{"compound": "InGaZnO4 (amorphous, low density, 5.53 g/cm³)", "system": "Ga atom (with a share of the trapped electrons; neighbours O at 1.87, 1.90 and 1.93 Å; nearest metal In at 2.72 Å; 1.76 Å from the defect) at an O vacancy (charge 0; the missing O was bonded to 2 In and 2 Ga; nearest metals Ga at 1.8 Å, In at 1.9 Å, Ga at 2.4 Å, In at 2.6 Å and Ga at 3.4 Å)", "method": "r²SCAN", "remark": "a learned potential made the glass", "change in s-orbital occupation in the atomic sphere relative to the same atom in the defect-free structure": 0.10}
{"compound": "an extra Ni atom in amorphous Y2O3", "system": "charge -1, mean over cells' lowest sites", "method": "r²SCAN", "remark": "a learned potential made the glass; charge or spin leaves the guest in some cells", "electrons lost by Ni according to Bader charge analysis [e]": -0.09, "total spin magnetic moment [Bohr magnetons]": 1}
{"compound": "surface reaction AlH(CH3O)* → AlH* + CH3O* over Al-terminated D0_23-ZrAl3(110)", "method": "harmonic transition-state theory on r2SCAN+rVV10//rev-vdW-DF2", "remark": "the same calculation in rev-vdW-DF2 missed its lab check on barriers", "decadic logarithm of the forward rate coefficient in s⁻¹ at 200 °C": 5.9, "decadic logarithm of the forward rate coefficient in s⁻¹ at 300 °C": 7.0, "decadic logarithm of the forward rate coefficient in s⁻¹ at 400 °C": 7.8, "log₁₀(k_−1/s⁻¹), reverse step, per site with θ = 1 for each reacting adsorbate, T = 300 °C": 7.5}
{"compound": "the reaction Pt(CH3)3(Cp)* → Pt(CH3)2(Cp)* + CH3* on Si-terminated PtSi(011) (axes b < a < c) precovered with 5.7 Cl per nm²", "system": "1.58 nm² cell", "method": "harmonic transition-state theory on RPBE//rev-vdW-DF2", "remark": "the surface itself rearranges; may be too fast, as any rise to the separated fragments isn't counted; the reactant is unbound in this method, so this means little", "decadic logarithm of the forward rate coefficient in s⁻¹ at 200 °C": -6.1, "decadic logarithm of the forward rate coefficient in s⁻¹ at 300 °C": -3.1, "decadic logarithm of the forward rate coefficient in s⁻¹ at 400 °C": -0.9}
{"compound": "gaseous P(NMe2)", "system": "name: (dimethylamido)phosphorus", "method": "binary-encounter-Bethe (BEB) theory on G0W0 levels//ωB97X-D3(BJ)", "remark": "not checked against measurements", "electron kinetic energy at the ionisation cross-section peak (E_peak) [eV]": 66}
{"compound": "MgO (magnesium oxide)", "space_group": "No. 225", "system": "osmium substitutional on magnesium (OsMg), net spin 3 μB at charge +3 and 2 μB at charge +2", "method": "r²SCAN", "remark": "such values missed their lab check", "E(q = +3, R_eq of q = +2) − E(q = +3, R_eq of q = +3) [eV]": 1.05, "S (q = +3, from the q = +2 geometry)": 13, "effective vibrational energy ħΩ of the charge +3 state along the +3/+2 configuration coordinate [meV]": 74, "E(q = +2, R_eq of q = +3) − E(q = +2, R_eq of q = +2) [eV]": 1.07, "S (q = +2, from the q = +3 geometry)": 14, "effective vibrational energy ħΩ of the charge +2 state along the +3/+2 configuration coordinate [meV]": 73}
{"compound": "reaction AlH3Cl* + NiCl* → AlH2Cl* + NiHCl* on the Al-terminated Ni2Al3(10-11) surface", "method": "r2SCAN+rVV10//rev-vdW-DF2", "remark": "the same calculation in rev-vdW-DF2 missed its lab check", "E_TS − E_IS, with the reactants adsorbed separately as the initial state [eV]": 0.63}
{"compound": "amorphous In2O3", "system": "O atom (bonded to 4 In at 2.10 to 2.31 Å), defect-free, quenched sample 6", "method": "r2SCAN with semicore states", "remark": "such values missed their lab check; a learned potential made the glass", "¹⁷O quadrupole coupling constant (C_Q) [MHz]": 2.06}
{"compound": "α-AlF3(01-12) at its sixfold-coordinated site", "system": "ligand transfer F* + SOCl2 → Cl* + SOFCl, which hands Cl to a top Al atom (originally bonded to 6 F), 1.92 nm² cell", "method": "ωB97M-V//r2SCAN+rVV10", "remark": "not checked against measurements", "E_ads before reaction (negative = bound) [eV]": -1.61, "net reaction energy including product desorption, relative to the separated reactants [eV]": 0.15, "energy change from the separated reactants to the products as adsorbed, desorption not included [eV]": -0.86, "desorption energy of the gaseous reaction product [eV]": 1.01}
{"compound": "splitting of N2H4* into 2 NH2* on the molybdenum (321) facet bearing an acetylacetonate (acac) adlayer of 1.8 ligands per nm²", "system": "1.67 nm² cell, acac: acetylacetonate", "method": "rev-vdW-DF2", "remark": "the layer has a lower arrangement that the search missed", "N···N distance in the TS, breaking bond [Å]": 1.68, "imaginary frequency of the transition state (magnitude, rigid slab) [cm^-1]": 540, "net charge on the adsorbate at the saddle point (Bader partitioning) [e]": -0.13, "ZPVE correction to the forward barrier height [eV]": -0.09}
{"compound": "polar o-ZrO2 with 6.25% of the cations replaced by Er and 1.56% of the O sites left vacant as compensation", "system": "(111) film at 0% biaxial strain, one quasi-random Zr30Er2O63 cell, uniform polarization reversal with the polar and spacer layers swapping roles", "method": "HSE06 on r2SCAN+rVV10 geometries", "remark": "not checked against measurements", "activation barrier for ferroelectric switching [meV per formula unit]": 31.9}
{"compound": "(101) face of alpha-cristobalite SiO2 with 2.4 O-bound trimethylsilyl groups and 2.4 OH groups per square nanometre", "system": "O atom (in COS; bonded to C, and to Si of the surface; accepting an H bond from O) of reacted COS (turned into C2H3OS (with CH3 from the slab, on Si)), coverage 0.61 per nm²", "method": "PBEsol ΔSCF on r2SCAN+rVV10 geometries", "remark": "not checked against measurements; one of several forms of this termination; other products may be lower", "O 1s binding energy minus that of O bonded to C in gaseous COS [eV]": -2.56}
{"compound": "polar orthorhombic (Pca21) ZrO2 with Se on 3.12% of the anion sites", "system": "stress-free, Zr32O62Se2 cell", "method": "r2SCAN+rVV10", "remark": "not checked against measurements", "tr(ε_∞)/3": 5.39}
{"compound": "a-Y2Si2O7", "system": "reaction Si-O + NH3 → Si-NH2 + H-O of one molecule with one Si-O bond, at one 1.64 Å bond picked as typical, with the attacked Si bonded to 4 O, and the leaving O to 1 Si and 2 Y at angles of 121° and 128° to the bond", "method": "r2SCAN on r2SCAN+rVV10 geometries", "remark": "the same calculation in r2SCAN+rVV10 missed its lab check on reaction energies; a learned potential made the glass; other bonds change too; the search is unsure in glasses with a metal", "E(product) − E(empty glass) − E(free molecule) [eV]": 1.49}
{"compound": "C at the Σ11 (332)[1-10] symmetric tilt grain boundary in bcc W", "system": "one solute atom per 0.94 nm²", "method": "RPBE", "remark": "only its sign in r2SCAN was checked against measurements", "effect of solute on work of separation, per solute atom, Rice-Wang (positive = cohesion-enhancing, negative = embrittling), without solute rearrangement to other surface sites [eV]": 0.65}
{"compound": "Nb2N (niobium nitride)", "space_group": "No. 162", "system": "interstitial palladium diffusion", "method": "optB86b-vdW on r2SCAN geometries", "remark": "not checked against measurements; a lower, disordered structure isn't counted", "migration barrier within the (001) plane [eV]": 0.92, "E_m (3D) [eV]": 2.44, "formation energy of the highest transition state for Pd migration, referenced to bulk Pd [eV]": 6.15}